Calculated properties

compound; case; theory; remark; IR intensity per cell summed over both in-plane directions [km/mol]
α-cristobalite SiO2(101) surface with 4.9 single silanol groups per nm²; band of the O-H stretch of OH bonded to Al (2 modes per cell) at the reacting site before the step Al-O-H* + Hf(NMe2)4 → Al-O-Hf(NMe2)3* + HNMe2 (earlier: AlMe3 monomer binds at O-H and loses Me as CH4, then H2O replaces the grafted group's Me with OH, releasing CH4 (twice)), 1.6 nm² cell; PBEsol; "not checked against measurements; rough, from few k-points"; 68